Simulation summary

Calculations on hexagonal K₃Bi [#194] with PBEsol (remark: doubtful: the gap is so narrow that the bands may be crossed or inverted) yield a computed band-gap energy of 0.09 eV.
With r2SCAN+D3(BJ)-ATM, we obtain for the (110) facet of IrPtSi [#216] (t_film = 6.0 Å) a computed band-gap energy of 0.00 eV.